Simulation summary

TiCu₅ in No. 216; DFT-HSE06; DOS near EF (about ±0.2 eV) 0.487 states/eV per atom
CoPt3Ti3Al in C222, on the lattice of CoAg3Ti3Al; DFT-PBEsol; DOS near EF (about ±0.2 eV) 0.767 states/eV per atom
FeCoPI, atomically thin sheet, +2% in-plane biaxial strain; DFT-PBEsol; DOS near EF (about ±0.2 eV) 0.682 states/eV per atom
MgScBi in No. 129; DFT-HSE06; DOS near EF (about ±0.2 eV) 0.431 states/eV per atom
BaLa₂Cu in No. 166; DFT-PBEsol; DOS near EF (about ±0.2 eV) 1.483 states/eV per atom; mean Fermi velocity ⟨vF⟩ 2.083 10⁵ m/s; modulus of rigidity (Hill average) 4.96 GPa; E_Hill 13.64 GPa; c11 25.50 GPa; c12 12.00 GPa
LuAu₂ in No. 191; vdW-DF-cx; DOS near EF (about ±0.2 eV) 0.606 states/eV per atom; mean Fermi velocity ⟨vF⟩ 6.128 10⁵ m/s
W₃B₄ in No. 71; DFT (LDA); DOS near EF (about ±0.2 eV) 0.380 states/eV per atom
1T-HfTe2 in P-3m1, -1.2% biaxial strain in the (0001) plane; r2SCAN+D3(BJ); DOS near EF (about ±0.2 eV) 0.203 states/eV per atom; mean Fermi velocity ⟨vF⟩ 4.231 10⁵ m/s; energy relative to the unstrained structure 2.605 meV/atom; half-trace of the in-plane stress tensor (compression negative) -1.184 GPa
Y2Zr6SO in Fm-3m, on the lattice of Sc2Zr6SO; DFT-r2SCAN; DOS near EF (about ±0.2 eV) 0.595 states/eV per atom
Hf₅Te₄ in No. 87, under biaxial strain of +1% in the (001) plane; BLYP; DOS near EF (about ±0.2 eV) 0.559 states/eV per atom
CaAu₄Bi₄ in No. 87; PBEsol+D3(BJ); DOS near EF (about ±0.2 eV) 0.384 states/eV per atom
TaCu₃ in No. 225; DFT-r2SCAN; DOS near EF (about ±0.2 eV) 0.349 states/eV per atom; mean Fermi velocity ⟨vF⟩ 4.698 10⁵ m/s; modulus of rigidity (Hill average) 52.86 GPa; E_Hill 145.3 GPa; polycrystalline Poisson's ratio ν (Hill average) 0.374
Au7Ni2 in P-31m, -1% uniaxial strain along [1-100]; DFT-PBEsol; DOS near EF (about ±0.2 eV) 0.611 states/eV per atom; energy relative to the unstrained structure 0.522 meV/atom; uniaxial stress σ (positive in tension) -1.055 GPa
TiOsFeAl in No. 216; DFT-PBEsol; DOS near EF (about ±0.2 eV) 0.831 states/eV per atom; mean Fermi velocity ⟨vF⟩ 2.692 10⁵ m/s; spin polarization ratio near the Fermi energy -53.16 %; highest spin magnetic moment among all atomic sites 0.840 Bohr magnetons; MAE (positive for easy axis) 0.000 meV/atom; uniaxial magnetocrystalline anisotropy constant Ku (positive for easy axis) 0.000 MJ/m³
ScAlSi₂ in No. 164, at the lattice parameters of YAlSi₂; LDA (VWN); DOS near EF (about ±0.2 eV) 0.335 states/eV per atom
PtPd6Hg in P4/mmm; OFR2; DOS near EF (about ±0.2 eV) 1.640 states/eV per atom